{"formula": "CsYZnTe3", "sg": "Cmcm", "xc": "DFT-r2SCAN", "theoretical density [g cm⁻³]": 5.02, "energy above the lowest-energy combination of other phases [meV per atom]": -23, "cohesive energy [eV/atom]": 3.50, "experiment": "density 5.229 g/cm³ (orthorhombic, 153 K, X-ray density)"}
{"formula": "tetragonal Tl₂YMgOF₅", "sg": "I4mm", "case": "no spin", "xc": "DFT-r2SCAN", "V/N [A^3/atom]": 15.4}
{"formula": "tetragonal NaAlSn₂S₆", "sg": "I4̄2d", "xc": "DFT-r2SCAN", "V/N [A^3/atom]": 27.2}
{"formula": "bixbyite Ni₂O₃", "xc": "r2SCAN+U", "magnetization M [Bohr magnetons per atom]": 0.40}
{"formula": "Na3BiMn2O6", "sg": "P-1", "xc": "r2SCAN+U+rVV10", "V/N [A^3/atom]": 12.1}
{"formula": "orthorhombic BaFeAlTe₄", "sg": "Imm2", "xc": "DFT-HSE06", "calculated minimum vertical gap between the valence and conduction bands [eV]": 0.38}
{"formula": "tetragonal Ba₃Mn₅O₈", "sg": "P4̄", "xc": "r2SCAN+U", "calculated minimum vertical gap between the valence and conduction bands [eV]": 1.77}
{"formula": "monoclinic Mn₂Hf₂Ta₂O₁₁", "sg": "C2/m", "xc": "DFT-PBE", "V/N [A^3/atom]": 13.8}
{"formula": "orthorhombic K₂NiP₂", "sg": "Cmcm", "xc": "DFT-r2SCAN", "energy above the lowest-energy combination of other phases [meV per atom]": -35}
{"formula": "orthorhombic Ra₂ZrTiO₆", "sg": "Pmm2", "xc": "r2SCANh", "calculated minimum vertical gap between the valence and conduction bands [eV]": 4.00, "theoretical density [g cm⁻³]": 7.91, "energy above the lowest-energy combination of other phases [meV per atom]": 10}
{"formula": "MgBe2H6", "sg": "F222", "xc": "DFT-HSE06", "formation enthalpy [eV/atom]": -0.09}
{"formula": "rhombohedral Ba₃Lu₂O₆", "sg": "R3̄c", "xc": "DFT-r2SCAN", "magnetization M [Bohr magnetons per atom]": 0.00}